DFT results

Ba$_{2}$CaSnTe$_{4}$ (P2/m, No. 10) by r²SCAN → compression modulus 35 GPa
Ba$_{3}$Ca$_{2}$Ge$_{3}$ (130) surface (Cmcm, No. 63) by r²SCAN → work function 2.85 eV
FeReO$_{5}$ (11-1) surface (Cc, No. 9) by r2SCAN+U+rVV10 (remark: perhaps lowered by a distortion) → γ$_{surf}$ 0.64 J m-2
BiZnCl$_{4}$ (P4/nnc, No. 126) by r²SCAN → shear modulus of elasticity 6 GPa, E 15 GPa
NaLi$_{2}$Sr$_{8}$Cu$_{2}$Si$_{4}$Cl$_{5}$ (R-3m, No. 166) by a learned potential, on slabs that it relaxed and DFT didn't → ⟨γ⟩_Wulff (MLIP-relaxed slabs, not DFT-relaxed) 0.55 J m-2, area fraction of the dominant facet family in the Wulff shape (MLIP-relaxed slabs, no DFT relaxation) 43 %, equilibrium crystal shape (ECS) flatness (slabs relaxed by ML potential, not DFT) 1.84, elongation of the Wulff polyhedron based on surface slabs relaxed by a machine-learned force field instead of DFT 1, Wulff shape sphericity (MLIP-relaxed slabs, no DFT relaxation) 0.86
Zr$_{28}$WAl$_{13}$C$_{14}$ (P-6, No. 174) by r²SCAN (remark: the magnetic order is undecided) → magnetization M 0.01 μB/atom
RbSrBi (P4/nmm, No. 129) by r2SCAN+rVV10 → compression modulus 16 GPa
KV$_{3}$O$_{8}$ (Pc, No. 7) by r2SCAN+rVV10 → compression modulus 32 GPa
Na3MnCr3S8 (R-3m) by PET-OMat corrected by r2SCAN, by classical dynamics → activation energy for Na diffusion with 2% Na vacancies from MD with a DFT-corrected potential 0.58 eV, log₁₀ D*(Na) (value or upper bound, 600 K, 2% Na vacancies, MD with a DFT-corrected MLIP) -7.08 cm²/s, log₁₀ σ_Na (ionic, 600 K, 2% of Na sites vacant, value or upper limit) -2.35 log₁₀ of S/cm
InAlO$_{3}$ (C2/m, No. 12) by r²SCAN → calculated minimum direct energy gap 3.36 eV
Cs2Ni15Ir3In16Sb4 (R3m) by r2SCAN+rVV10 → heat of formation -0.22 eV atom⁻¹
Cs$_{2}$ZnSi$_{4}$ (001) surface (Fddd, No. 70) by r²SCAN → ionisation energy 3.33 eV
hexagonal HfB$_{2}$, dilute solid solution of copper by r²SCAN → enthalpy of solution of Cu 0.87 eV, ΔH$_{sol}$(Cu) at saturation 1.14 eV, lattice volume change per dissolved copper atom 9.3 Å³, ΔH$_{sol}$(saturation) − ΔH$_{sol}$(elemental reference) 0.27 eV
Ag$_{5}$Bi$_{4}$Se$_{4}$S$_{5}$ (211) surface (I4/mmm, No. 139) by r2SCAN+rVV10 → γ$_{surf}$ 0.50 J m-2
rock-salt MgS (Fm-3m) by HSE06 → calculated minimum direct energy gap 4.89 eV
ZrFeCo (Imma, No. 74) by r²SCAN → magnetization M 0.93 μB/atom